DFT results

When ordered Hf0.75Ti0.25O2 (C222, orthorhombic) is calculated with PBE (remark: doubtful: it includes the strain energy of another functional's geometry), the ΔE_mix vs. I41/amd TiO2 and I41/amd HfO2 is 12.57 meV/atom.